First-principles data

In<sub>3</sub>GaTe<sub>2</sub>Se<sub>2</sub> (C2) was studied in DFT-PBEsol, where its length of lattice vector a equals 10.53 Å, its unit-cell edge length b equals 8.167 Å, its c-axis length equals 6.670 Å, its calculated density equals 6.181 g/cc, its mean nearest-neighbour distance equals 2.733 Å and its lattice parameter β (conventional cell) equals 129.2 degrees.

Within PBE+D3(BJ), W<sub>3</sub>MoS<sub>8</sub> (P-6m2) (at 6 GPa) is found to have a length of lattice vector a of 3.106 Å, a c-axis length of 23.06 Å, a calculated density of 7.794 g/cc, a mean nearest-neighbour distance of 2.388 Å, a min. S–1NN distance of 2.381 Å and a maximum distance from S to its first-shell neighbors of 2.390 Å.